Ti6MnC6N in R-3, rhombohedral, double counting: fixed, bands: pbesol, kelvin: 600 / PBEsol+DMFT at 600 K with a fixed double counting, paramagnetic / DMFT-calculated electronic gap of the paramagnet 0.0 eV / largest long-time local moment (z component, paramagnetic DMFT) 1.72 Bohr magnetons / maximum DMFT instantaneous local moment √⟨m_z²⟩ 2.43 Bohr magnetons
CoGeS4 in C2/m, monoclinic / r²SCAN+rVV10 / crystal density 3.46 g/cc / energy relative to competing phases 88 meV/atom / E_coh per atom 3.92 eV per atom
Sr3Cr2O6 in I4/mmm, tetragonal / r²SCAN+U / crystal density 5.11 g/cc / energy relative to competing phases 40 meV/atom
CdTlAs in R-3m, rhombohedral / r2SCAN meta-GGA / ΔHf -0.14 eV per atom
AuSn2SiAs3 in Pc / r²SCAN+rVV10 / V/N 22.8 Å3/atom
epsilon-CoSi(210) surface, non-spin-polarized / r2SCAN meta-GGA / specific surface energy 2.29 J/m^2
CaLaCo2N2 in P-4m2 / r2SCAN meta-GGA / maximum magnetic moment on an individual atom 1.22 Bohr magnetons / saturation magnetisation μ_0M_s 0.00 T / magnitude of the spin polarization at the Fermi level 0.00 % / ferromagnetic stabilization energy relative to the lowest competing magnetic order -26 meV per magnetic atom
Co3ZnGa3 in Pmma, orthorhombic / r2SCAN meta-GGA / V/N 12.9 Å3/atom
Ti2GaB2(10-13) surface in P-6m2, hexagonal / r2SCAN meta-GGA / specific surface energy 2.63 J/m^2
Fe2Au5As3 in P1, triclinic / r²SCAN+rVV10 / ΔHf 0.06 eV per atom
NbRh2Pd(01-12) surface in R-3m, rhombohedral / r2SCAN meta-GGA / specific surface energy 2.42 J/m^2
Lu3CuO5 in P2_1/c, monoclinic / r2SCAN meta-GGA / crystal density 8.66 g/cc / E_coh per atom 6.71 eV per atom
LaRuF7 in P2_12_12_1, orthorhombic / r²SCAN+rVV10 (remark: the magnetic order is undecided) / magnetic moment 0.22 μB/atom
Ti2Ni3As4 in Pm, monoclinic / r²SCAN+rVV10 / crystal density 7.15 g/cc / energy relative to competing phases 38 meV/atom / N(EF) 0.45 per eV per atom
Cr5C2Se in Cmmm, orthorhombic / r2SCAN meta-GGA (remark: the magnetic order is undecided) / maximum magnetic moment on an individual atom 3.52 Bohr magnetons / saturation magnetisation μ_0M_s 0.31 T / magnitude of the spin polarization at the Fermi level 34 %
delafossite YCuO2 in R-3m, rhombohedral / HSE06 hybrid DFT / calculated Eg 3.92 eV; vs experiment: YCuO2 (phase not stated): optical gap 3.5 eV
NbO(PO4) in Cc, monoclinic / r2SCAN meta-GGA / shear modulus 47 GPa / tensile modulus 113 GPa
SnAs in C2/m, monoclinic, non-spin-polarized / r²SCAN+rVV10 / ΔHf -0.08 eV per atom
Y3B in P6_322, hexagonal / r2SCAN meta-GGA / ΔHf -0.03 eV per atom
MgNi2Bi in P4/mmm, tetragonal / r²SCAN+rVV10 / calculated Eg 0.00 eV
BiMo2O7 in P-1, triclinic / r²SCAN+rVV10 / ΔHf -1.88 eV per atom
AgAuS in P21/m / r²SCAN+rVV10 / crystal density 8.52 g/cc / energy relative to competing phases 69 meV/atom / E_coh per atom 3.40 eV per atom; vs experiment: AgAuS (petrovskaite): density 9.44 g/cm³ (X-ray density)
cubic antiperovskite Sr3BiN / r2SCAN meta-GGA / magnetic moment 0.00 μB/atom
Rb6Ti7Te14 in P-3 / r2SCAN meta-GGA (remark: the magnetic order is undecided) / magnetic moment 0.22 μB/atom
NbGa3B2 in P-1 / r2SCAN meta-GGA / magnetic moment 0.00 μB/atom
CuNi3O6 in Cmmm / r2SCAN meta-GGA / shear modulus 80 GPa / tensile modulus 214 GPa
AlOsO4 in C2/m, monoclinic / r2SCAN meta-GGA / calculated minimum direct energy gap 0.38 eV
MgZn2Se3(101) surface in Cc, monoclinic / r2SCAN meta-GGA / specific surface energy 0.46 J/m^2
GdMnO3 in Pnma / r²SCAN+U / ΔHf -2.98 eV per atom
cavoite (CaV3O7) / r²SCAN+U (remark: the magnetic order is undecided) / maximum magnetic moment on an individual atom 0.71 Bohr magnetons / saturation magnetisation μ_0M_s 0.00 T / ferromagnetic stabilization energy relative to the lowest competing magnetic order -1 meV per magnetic atom
Nb6Fe7Al16 in Fm-3m, cubic / r2SCAN meta-GGA / maximum magnetic moment on an individual atom 2.12 Bohr magnetons / saturation magnetisation μ_0M_s 0.08 T / magnitude of the spin polarization at the Fermi level 21 % / ferromagnetic stabilization energy relative to the lowest competing magnetic order -107 meV per magnetic atom
Nb3N4 in C2/m / r2SCAN meta-GGA / ΔHf -1.20 eV per atom